B2GP-PLYP-D3(BJ)//ωB97X-D3(BJ) run on gas-phase dissociative electron attachment e⁻ + BH(NMe2)2 → B(NMe2)2 + H⁻ (remark: not checked against measurements) finished: thermochemical threshold energy at 0 K = 3.92 eV
ωB97M-V//ωB97X-D3(BJ) run on gas-phase dissociative electron attachment e⁻ + NEt3 → CH3CH2N(CH2CH2)CH2CH3⁻ + H, parent molecule: triethylamine (remark: not checked against measurements) finished: thermochemical threshold energy at 0 K = 3.97 eV
ωB97M-V//ωB97X-D3(BJ) run on formation of the As(OH)2⁺/O⁻ ion pair in electron collisions with free AsO(OH)2 molecules (remark: not checked against measurements) finished: thermochemical threshold energy at 0 K = 9.51 eV
r2SCAN-D4//ωB97X-D3(BJ) run on gas-phase ion-pair formation e⁻ + RuMe2 → RuMe⁺ + CH3⁻ + e⁻ (remark: not checked against measurements; a ground state's spin is unsure) finished: thermochemical threshold energy at 0 K = 9.89 eV
r2SCAN-D4//ωB97X-D3(BJ) run on process HCHO(g) + e⁻ → CH2(g) + O⁺(g) + 2e⁻ (remark: not checked against measurements) finished: thermochemical threshold energy at 0 K = 21.08 eV
PBE0-D3(BJ)//ωB97X-D3(BJ) run on the gas-phase dissociative ionization e⁻ + GaMe2(acac) → GaMe(acac) + CH3⁺ + 2 e⁻, acac: acetylacetonato (remark: not checked against measurements) finished: thermochemical threshold energy at 0 K = 13.26 eV
ωB97M-V//ωB97X-D3(BJ) run on the gas-phase dissociative electron attachment e⁻ + B(vinyl)2 → B(vinyl)⁻ + C2H3 (remark: not checked against measurements) finished: thermochemical threshold energy at 0 K = 3.41 eV
ωB97M-V//ωB97X-D3(BJ) run on loss of Br⁻ from IrCl2Br2 on gas-phase electron attachment to leave neutral IrCl2Br (remark: not checked against measurements; a ground state's spin is unsure) finished: thermochemical threshold energy at 0 K = -1.65 eV
r2SCAN-D4//ωB97X-D3(BJ) run on the gas-phase ion-pair formation e⁻ + SbHF2 → SbF2⁺ + H⁻ + e⁻ (remark: not checked against measurements) finished: thermochemical threshold energy at 0 K = 10.65 eV
B2GP-PLYP-D3(BJ)//ωB97X-D3(BJ) run on gas-phase ion-pair formation e⁻ + MoO2MeCl → Mo(O)MeCl⁺ + O⁻ + e⁻ (remark: not checked against measurements) finished: thermochemical threshold energy at 0 K = 13.57 eV
r2SCAN-D4//ωB97X-D3(BJ) run on process WO(NH2)(g) + e⁻ → W(NH2)(g) + O⁺(g) + 2e⁻ (remark: not checked against measurements; a ground state's spin is unsure) finished: thermochemical threshold energy at 0 K = 21.56 eV
CCSD(T)//ωB97X-D3(BJ) run on gas-phase dissociative electron attachment e⁻ + SiH3(NEtMe) → SiH3 + NEtMe⁻ (remark: not checked against measurements) finished: thermochemical threshold energy at 0 K = 3.18 eV
CCSD(T)//ωB97X-D3(BJ) run on gas-phase DI process e⁻ + CHF2CHF → 2e⁻ + CHF2⁺ + CHF, parent molecule: 1,2,2-trifluoroethyl radical (remark: not checked against measurements) finished: thermochemical threshold energy at 0 K = 12.36 eV
r2SCAN-D4//ωB97X-D3(BJ) run on gas-phase ion-pair formation e⁻ + HfCp(OH)3 → Hf(OH)3⁺ + Cp⁻ + e⁻ (remark: not checked against measurements) finished: thermochemical threshold energy at 0 K = 8.73 eV
ωB97M-V//ωB97X-D3(BJ) run on formation of the Pt(OH)2⁺/O⁻ ion pair in electron collisions with free PtO(OH)2 molecules (remark: not checked against measurements; unsure, as CCSD(T) disagrees; a ground state's spin is unsure) finished: thermochemical threshold energy at 0 K = 10.98 eV
B2GP-PLYP-D3(BJ)//ωB97X-D3(BJ) run on process TaF2Cl2(g) + e⁻ → TaFCl2(g) + F⁺(g) + 2e⁻ (remark: not checked against measurements; a ground state's spin is unsure) finished: thermochemical threshold energy at 0 K = 23.22 eV
PBE0-D3(BJ)//ωB97X-D3(BJ) run on dissociative electron ionisation of an isolated WCl5(OH) molecule into WCl4(OH)⁺, atomic chlorine and 2 outgoing electrons (remark: not checked against measurements) finished: thermochemical threshold energy at 0 K = 10.47 eV
r2SCAN-D4//ωB97X-D3(BJ) run on loss of Cl⁻ from NiCl2(AsH3) on gas-phase electron attachment to leave neutral NiCl(AsH3) (remark: not checked against measurements) finished: thermochemical threshold energy at 0 K = -0.26 eV
CCSD(T)//ωB97X-D3(BJ) run on gas-phase dissociative ionization e⁻ + SiH2(NEt2) → SiH(NEt2)⁺ + H + 2 e⁻ (remark: not checked against measurements) finished: thermochemical threshold energy at 0 K = 9.96 eV
CCSD(T)//ωB97X-D3(BJ) run on the gas-phase dissociative electron attachment e⁻ + Ni(PMe3) → Ni⁻ + PMe3 (remark: not checked against measurements; some of this molecule's thresholds have a large triples correction; a ground state's spin is unsure) finished: thermochemical threshold energy at 0 K = 0.60 eV
r2SCAN-D4//ωB97X-D3(BJ) run on the gas-phase dissociative electron attachment e⁻ + Mo(iPrCp)H → MoH⁻ + iPrCp (remark: not checked against measurements; a ground state's spin is unsure) finished: thermochemical threshold energy at 0 K = 2.40 eV
B2GP-PLYP-D3(BJ)//ωB97X-D3(BJ) run on loss of O⁻ from TiOF on gas-phase electron attachment to leave neutral TiF (remark: not checked against measurements) finished: thermochemical threshold energy at 0 K = 5.57 eV
r2SCAN-D4//ωB97X-D3(BJ) run on the gas-phase dissociative ionization e⁻ + Nb(O)H3 → Nb(O)H2 + H⁺ + 2 e⁻ (remark: not checked against measurements) finished: thermochemical threshold energy at 0 K = 16.48 eV
B2GP-PLYP-D3(BJ)//ωB97X-D3(BJ) run on gas-phase dissociative ionization e⁻ + SiMe2(OSiMe3)2 → (CH3)3SiOSi(CH3)2OSi(CH2)(CH3)2⁺ (rearranged) + H + 2 e⁻, parent molecule: octamethyltrisiloxane (remark: not checked against measurements) finished: thermochemical threshold energy at 0 K = 10.05 eV
ωB97M-V//ωB97X-D3(BJ) run on dissociative electron ionisation of an isolated CrOCl molecule into CrO⁺, atomic chlorine and 2 outgoing electrons (remark: not checked against measurements) finished: thermochemical threshold energy at 0 K = 12.36 eV
B2GP-PLYP-D3(BJ)//ωB97X-D3(BJ) run on the gas-phase dissociative electron attachment e⁻ + CF3CF=CHF → CHF=CF⁻ + CF3, parent molecule: (Z)-1,2,3,3,3-pentafluoropropene (remark: not checked against measurements) finished: thermochemical threshold energy at 0 K = 2.64 eV
r2SCAN-D4//ωB97X-D3(BJ) run on loss of Cl⁻ from NHCl2 on gas-phase electron attachment to leave neutral NHCl (remark: not checked against measurements) finished: thermochemical threshold energy at 0 K = -1.70 eV
PBE0-D3(BJ)//ωB97X-D3(BJ) run on loss of H⁻ from HSO2 on gas-phase electron attachment to leave neutral SO2 (remark: not checked against measurements) finished: thermochemical threshold energy at 0 K = 0.36 eV
ωB97M-V//ωB97X-D3(BJ) run on dissociative attachment of a free electron to SbFBr (gas phase, products SbBr⁻ and F) (remark: not checked against measurements) finished: thermochemical threshold energy at 0 K = 2.69 eV
PBE0-D3(BJ)//ωB97X-D3(BJ) run on process InCl(NH3)(g) + e⁻ → In(NH3)(g) + Cl⁺(g) + 2e⁻ (remark: not checked against measurements) finished: thermochemical threshold energy at 0 K = 17.49 eV
r2SCAN-D4//ωB97X-D3(BJ) run on the gas-phase dissociative electron attachment e⁻ + SO2H2 → HSO2⁻ + H (remark: not checked against measurements) finished: thermochemical threshold energy at 0 K = 0.46 eV
CCSD(T)//ωB97X-D3(BJ) run on the gas-phase dissociative electron attachment e⁻ + MoO2 → MoO + O⁻ (remark: not checked against measurements; some of this molecule's thresholds have a large triples correction) finished: thermochemical threshold energy at 0 K = 5.08 eV